[GGA-PBE] L10 PdAu (remark: doubtful: it includes the strain energy of another functional's geometry): ΔE_mix vs. Fm-3m Pd and Fm-3m Au = -81.30 meV per atom